DFT results

At the r2SCAN level, an Al-for-Sn substitution (site 1 of 3) in AgBa2Ir3Sn4 [#21] (1 of 12 replaced) shows a substitution energy of -0.1 eV.
According to PBEsol, the (100) face of BiGePd [#12] (17.5 Å thick layer) has a work function of 4.2 eV.
At the optPBE-vdW level, a Bi-for-Ti substitution (8-fold site) in hexagonal Si3Ti5 (1 of 30 replaced) shows a density of states within about 0.4 eV of the Fermi level of 0.775 states/eV per atom.
At the r2SCAN level, HgSeTeZn [#31] shows a volume of 29 Å³ per atom.
According to PET-OMat-S (machine-learned potential), HgSiTe4Tl2 [#121] has a shear modulus (Hill average) of 7.14 GPa, a Young's modulus (Hill average) of 19.17 GPa, an elastic constant C11 of 28.94 GPa, an elastic constant C12 of 15.91 GPa, an elastic constant C13 of 12.13 GPa and an elastic constant C33 of 46.19 GPa.
At the PET-MAD-S 1.6 (machine-learned potential) level, AlBiHfPt2Zr [#82] shows a volume of 21 Å³ per atom.
At the PBEsol level, Ca2S6SnZr [#14] shows a bulk modulus of 68 GPa.
According to rev-vdW-DF2, a sheet of S2Ti [#160] (3 monolayers) has a cleavage energy of 0.4 J/m².
At the HSE06 level, F4Pd [#43] shows a calculated widest gap near the Fermi level of 3.084 eV and a calculated gap between filled and empty levels of 3.084 eV.
At the SOGGA11 level, Ge6SeSn2Te7 [#1] shows a calculated gap between filled and empty levels of 0.199 eV.
According to PBEsol, Hf substituting for V in MgCu2V2O8 [C2/m] (1 in 4) (remark: not the ground state) has a lattice constant a of 10.15 Å, a lattice constant b of 5.718 Å, a lattice constant c of 6.310 Å, a mean distance from the doped site to its 4 nearest neighbours of 2.013 Å and a change in volume per atom of 2.629 %.
At the r²SCAN+rVV10+SOC level, a neutral Ge-on-Rh antisite defect in Ge3RhY3 [#2] (periodic cell with 28 atoms) shows a density of states within about 0.4 eV of the Fermi level of 0.500 states/eV per atom.